DFT results

At the DFT (r2SCAN) level, C on O's site next to a vacancy of O in alpha-Al2O3 (R-3c) (net spin 1 μB at charge +1 and 0 μB at charge 0, in a metastable form at charge +1) shows a mass-weighted displacement ΔQ between the charge states (+1/0) of 1.45 amu^½ Å and a largest displacement of an atom between the charge states (+1/0) of 0.13 Å.

According to HISS, the vacancy-vacancy pair (v_In–v_O) in bixbyite indium(III) oxide (Ia-3) (In site surrounded by 6 O atoms averaging 2.19 Å away, m_tot(q = 0) = 1 μB, m_tot(q = -1) = 0 μB) (remark: one charge is never the lowest (negative U)) has a mass-weighted displacement ΔQ between the charge states (0/-1) of 3.40 amu^½ Å and a largest displacement of an atom between the charge states (0/-1) of 0.18 Å.

According to DFT (r2SCAN), the phosphorus-phosphorus pair (P_C–P_Si) in 4H-silicon carbide (at the h site of C and the k site of Si, spin moment 1 μB in charge state +1 and 0 μB in charge state 0) (remark: one charge is never the lowest (negative U)) has a mass-weighted displacement ΔQ between the charge states (+1/0) of 1.56 amu^½ Å and a largest displacement of an atom between the charge states (+1/0) of 0.25 Å.

At the hybrid DFT (HSE06) level, V_N near the interfaces of Si3N4 on polar-terminated GaN (1.8 Å into amorphous Si3N4 from interface 2 (N face, (000-1), of GaN), site bonded to 3 Si) (remark: one site in one model; this method missed its lab check; includes rebonding) shows a mass-weighted displacement ΔQ between the charge states (+1/-1) of 8.9 amu^½ Å.

At the hybrid DFT (HSE06) level, a vacancy of O next to interstitial H in HfZrO4 (Pc) (on the O site with 2 Hf + 1 Zr neighbours at a mean 2.11 Å, net spin 0 μB at charge +3 and 1 μB at charge +2) (remark: one charge is never the lowest (negative U); the pair isn't bound at some charges) shows a mass-weighted displacement ΔQ between the charge states (+3/+2) of 3.57 amu^½ Å and a largest displacement of an atom between the charge states (+3/+2) of 0.23 Å.

According to hybrid DFT (HSE06), a substitutional carbon impurity at the oxygen site in rutile stannic oxide (spin magnetic moments of 1 and 0 μB in charge states +3 and +2, respectively) (remark: it has rearranged away from the named sites; the same atoms are lower as another defect) has a mass-weighted displacement ΔQ between the charge states (+3/+2) of 10.37 amu^½ Å and a largest displacement of an atom between the charge states (+3/+2) of 0.74 Å.

According to DFT (r2SCAN), the calcium-phosphorus pair (Ca_Ga–P_N) in gallium(III) nitride (total magnetic moment 0 μB for q = +3 and 1 μB for q = +2, metastable configuration at q = +2) (remark: it has rearranged away from the named sites; one charge is never the lowest (negative U); the same atoms are lower as another defect) has a mass-weighted displacement ΔQ between the charge states (+3/+2) of 8.64 amu^½ Å and a largest displacement of an atom between the charge states (+3/+2) of 0.78 Å.

According to DD-r2SCAN, a substitutional arsenic impurity at the nitrogen site in aluminum nitride (spin magnetic moments of 1 and 2 μB in charge states +3 and +2, respectively) (remark: the spin is unsure) has a mass-weighted displacement ΔQ between the charge states (+3/+2) of 6.22 amu^½ Å and a largest displacement of an atom between the charge states (+3/+2) of 0.66 Å.

At the hybrid DFT (HSE06) level, Si on Al's site near the interface of amorphous Al2O3 on amorphous SiO2 (4.9 Å into the amorphous Al2O3 from interface 2, at a site bonded to 5 O) (remark: one site in one model; the glass itself may hold the carrier; includes a wider rearrangement of the stack; involves a charge at which the stack's own anions bond to each other; this method missed its lab check; includes rebonding) shows a mass-weighted displacement ΔQ between the charge states (+3/+1) of 20.2 amu^½ Å.

According to DFT (r2SCAN), Cl on O's site in monoclinic ZrO2 (P21/c) (on the O site with 3 Zr neighbours at a mean 2.09 Å, net spin 1 μB at charge +2 and 0 μB at charge +1) (remark: one charge is never the lowest (negative U); one charge would lose its carrier to a band) has a mass-weighted displacement ΔQ between the charge states (+2/+1) of 2.59 amu^½ Å and a largest displacement of an atom between the charge states (+2/+1) of 0.25 Å.

According to HISS, Mg on Ge's site in alpha-quartz GeO2 (P3121) (net spin 4 μB at charge +2 and 3 μB at charge +1, in a metastable form at charge +2 and +1) (remark: the same atoms are lower as another defect) has a mass-weighted displacement ΔQ between the charge states (+2/+1) of 3.23 amu^½ Å and a largest displacement of an atom between the charge states (+2/+1) of 0.26 Å.

At the HISS level, a substitutional chlorine impurity at the oxygen site in cuprite copper(I) oxide (total magnetic moment 1 μB for q = 0 and 0 μB for q = -1, metastable configuration at q = 0) (remark: it has rearranged away from the named sites; one charge is never the lowest (negative U)) shows a mass-weighted displacement ΔQ between the charge states (0/-1) of 9.75 amu^½ Å and a largest displacement of an atom between the charge states (0/-1) of 0.72 Å.

At the DFT (r2SCAN) level, a substitutional cobalt impurity at the gallium site in β-gallium(III) oxide (Ga sublattice position coordinated by 6 O atoms, mean separation 2.00 Å, total spin magnetization 2 μB (charge state 0), 3 μB (charge state -1), metastable state of the 0 defect) (remark: a lower electronic state was found) shows a mass-weighted displacement ΔQ between the charge states (0/-1) of 1.76 amu^½ Å and a largest displacement of an atom between the charge states (0/-1) of 0.16 Å.

At the HISS level, Si on Hf's site next to a vacancy of O in monoclinic HfO2 (P21/c) (on the O site with 3 Hf neighbours at a mean 2.08 Å, net spin 0 μB at charge +2 and 1 μB at charge +1) (remark: one charge is never the lowest (negative U)) shows a mass-weighted displacement ΔQ between the charge states (+2/+1) of 4.90 amu^½ Å and a largest displacement of an atom between the charge states (+2/+1) of 0.41 Å.

At the DFT (r2SCAN) level, F on O's site in cubic Sc2O3 (Ia-3) (net spin 1 μB at charge 0 and 0 μB at charge -1) (remark: one charge would lose its carrier to a band) shows a mass-weighted displacement ΔQ between the charge states (0/-1) of 1.70 amu^½ Å and a largest displacement of an atom between the charge states (0/-1) of 0.12 Å.

At the HISS level, a vacancy of Ga next to interstitial H in zinc-blende GaAs (F-43m) (net spin 1 μB at charge -1 and 0 μB at charge -2) shows a mass-weighted displacement ΔQ between the charge states (-1/-2) of 3.93 amu^½ Å and a largest displacement of an atom between the charge states (-1/-2) of 0.32 Å.

According to hybrid DFT (HSE06), Mg on Ti's site in tetragonal SrTiO3 (I4/mcm) (net spin 0 μB at charge 0 and 1 μB at charge -1, in a metastable form at charge -1) (remark: one charge is never the lowest (negative U); depends on the cell's size; may include a distortion of the host itself) has a mass-weighted displacement ΔQ between the charge states (0/-1) of 5.69 amu^½ Å and a largest displacement of an atom between the charge states (0/-1) of 0.95 Å.

According to DD-r2SCAN, the magnesium-fluorine pair (Mg_Zn–F_i) in IGZO (P2/m) (ordered-cation model, N↑ − N↓ equivalent to 2 μB at q = +1 and 1 μB at q = 0, q = 0 not in its lowest-energy configuration but a metastable one) (remark: the same atoms are lower as another defect; the spin is unsure) has a mass-weighted displacement ΔQ between the charge states (+1/0) of 3.61 amu^½ Å and a largest displacement of an atom between the charge states (+1/0) of 0.24 Å.

At the hybrid DFT (HSE06) level, a substitutional zinc impurity at the yttrium site in cubic yttria (Y site surrounded by 6 O atoms averaging 2.28 Å away, m_tot(q = 0) = 1 μB, m_tot(q = -1) = 0 μB) (remark: the same atoms are lower as another defect) shows a mass-weighted displacement ΔQ between the charge states (0/-1) of 2.68 amu^½ Å and a largest displacement of an atom between the charge states (0/-1) of 0.15 Å.

At the DFT (r2SCAN) level, interstitial C in C (Fd-3m) (net spin 1 μB at charge -1 and 0 μB at charge -2, in a metastable form at charge -2) (remark: one charge would lose its carrier to a band) shows a mass-weighted displacement ΔQ between the charge states (-1/-2) of 0.21 amu^½ Å and a largest displacement of an atom between the charge states (-1/-2) of 0.02 Å.

At the hybrid DFT (HSE06) level, interstitial Ga near the interface of amorphous SiO2 on amorphous InGaZnO4 (model 2) (2.3 Å inside a-SiO2 from interface 2, O coordination number 4 (q = +3) and 1 (q = +1)) (remark: one site in one model; a metastable level; its depth differs with its charge; this method missed its lab check; includes rebonding) shows a mass-weighted displacement ΔQ between the charge states (+2/+1) of 22.6 amu^½ Å.

According to DFT (r2SCAN), a substitutional vanadium impurity at the lanthanum site in A-lanthana (spin magnetic moments of 2 and 3 μB in charge states 0 and -1, respectively) has a mass-weighted displacement ΔQ between the charge states (0/-1) of 6.85 amu^½ Å and a largest displacement of an atom between the charge states (0/-1) of 0.80 Å.

According to hybrid DFT (HSE06), interstitial Si near the interface of HfO2/SiO2 on Si(001) (2.6 Å into the amorphous SiO2 from interface 1, the upper (001) face of Si against SiO2, bonded to 2 O at charge +2, bonded to 1 O + 2 Si at charge -2) (remark: one site in one model; one charge is only metastable; includes a wider rearrangement of the stack; the defect moves or rebonds away from this site; this method missed its lab check; includes rebonding) has a mass-weighted displacement ΔQ between the charge states (0/-1) of 24.4 amu^½ Å.

At the HISS level, a substitutional gold impurity at the silicon site in zinc-blende Si0.5Ge0.5 (ordered alloy, total magnetic moment 1 μB for q = 0 and 0 μB for q = -1) (remark: the spin is unsure) shows a mass-weighted displacement ΔQ between the charge states (0/-1) of 2.49 amu^½ Å and a largest displacement of an atom between the charge states (0/-1) of 0.11 Å.